When gaseous Ge(SH) (name: (sulfanyl)germanium) is calculated with binary-encounter-Bethe (BEB) theory on Hartree-Fock orbitals with an ωB97M-V threshold (remark: not checked against measurements), the Maxwellian-averaged ionization rate coefficient at an electron temperature of 2 eV is 8.4e-16 m³/s, the Maxwellian-averaged ionization rate coefficient at an electron temperature of 3 eV is 4.5e-15 m³/s, the Maxwellian-averaged ionization rate coefficient at an electron temperature of 5 eV is 2.1e-14 m³/s and the Maxwellian-averaged ionization rate coefficient at an electron temperature of 10 eV is 8.1e-14 m³/s.
When the abstraction reaction WF6 + H → WF5 + HF in the gas phase is calculated with ωB97M-V//ωB97X-D3(BJ), the Eckart tunneling correction factor for the highest transition state at 100 °C is 64, the Eckart tunneling correction factor for the highest transition state at 200 °C is 9, the Eckart tunneling correction factor for the highest transition state at 300 °C is 4 and the Eckart tunneling correction factor for the highest transition state at 400 °C is 2.6.
We ran r2SCAN-D4//ωB97X-D3(BJ) on the gas-phase dissociative ionization e⁻ + RuEt(CO)2 → RuEt(CO) + CO⁺ + 2 e⁻ (remark: not checked against measurements) and found that its 0 K thermochemical limit for the reaction is 15.98 eV.
We ran CCSD(T)//PBE0-D3(BJ) on the gas-phase reaction ZnH(nPr) → Zn + C3H8 (remark: not checked against measurements) and found that its heat of reaction at 298 K (ΔH, negative if exothermic) is -32.0 kJ/mol.
When the Si-terminated ZrSi2(021) slab with Br substituted at one Si site 5.6 Å below the surface (axes c < a < b) is calculated with r2SCAN+rVV10 on rescaled rev-vdW-DF2 geometries (remark: the same calculation in rev-vdW-DF2 missed its lab check on pure metals), the energy to replace one silicon atom with bromine, referred to gaseous HBr less half a molecule of H2 and to solid silicon is 2.47 eV.
When gaseous RhBr(CO)3⁻ (doublet, anion of: bromotricarbonylrhodium) is calculated with ωB97X-D3(BJ), the zero-point energy correction is 0.644 eV, the lowest harmonic vibrational frequency is 30 1/cm and the max. harmonic vib. freq. is 2099 1/cm.
When interstitial molecular H2 in amorphous In2O3 (averaged over sites lining the voids) is calculated with DD-PBE0 (remark: a learned potential made the glass; not checked against measurements), the lowest activation barrier ΔE‡ for single-step H2 migration (charge 0) is 0.79 eV and the minimum ΔE‡ for H2 → M–H + OH in one hop (charge state 0) is 0.39 eV.
We ran DFT (PBEsol) on the perovskite compound CaHfO3 ((110) epilayer, -2% equibiaxial strain, Pnma, pseudocubic axes chosen so that a ≤ b) (remark: the same calculation in PBEsol on the r2SCAN+rVV10 structure missed its lab check) and found that its ion-clamped dielectric constant in the a direction is 4.49, its optical dielectric constant along the b axis is 4.49 and its ε^∞_cc is 4.37.